Simulation summary

| compound | symmetry | case | method | E_form [eV] |
|---|---|---|---|---|
| Ti4BiN2S | P-6m2, #187 | neutral titanium monovacancy (V_Ti) (site 2 of 2), relative to the pure elements, supercell of 32 atoms | PET-OMat-S (machine-learned potential) | 1.54 |